DFT results

At the DFT-HSE06 level, the (11-20) CoCu surface (space group R-3m) (3.7 Å film) shows a calculated band gap of 0.0 eV.

At the DFT-HSE06 level, the (110) surface of Fe5Pt2Pd2Ni (space group P4mm) (5.6 Å film) shows a calculated band gap of 0.0 eV.

According to r²SCAN+SOC, the (010) surface of PtAu4Ag (space group Cmc21) (14.8 Å film) (remark: doubtful: it includes the strain energy of another functional's geometry) has a specific surface energy of 1.1 J/m2.

At the DFT-r2SCAN level, a neutral arsenic-on-phosphorus antisite defect (As_P) (site 2 of 2) in In5NP2As2 (space group Cm) (30-atom cell, from the pure elements) shows an E_form of 0.0 eV.

At the DFT-HSE06 level, the (11-20) Sr2NiCu surface (space group R3m) (8.3 Å film) (remark: doubtful: it includes the strain energy of another functional's geometry) shows a specific surface energy of 0.6 J/m2.

At the DFT-HSE06 level, bromine at the tellurium position (Br_Te) in USbTe (space group P4/nmm) (1 in 8) shows a net spin magnetisation per cell of 23.64 Bohr magnetons and a largest on-site spin moment of 2.701 Bohr magnetons.

According to DFT-PBEsol, lead at the aluminum position (Pb_Al) (site 3 of 3) in RuNi4Al5 (space group P4/mmm) (1 in 20) has a substitution energy E_sub of 2.8 eV.

At the DFT-r2SCAN level, the (100) V3Ru4Ni surface (space group I4/mmm) (10.5 Å film) shows a specific surface energy of 2.7 J/m2.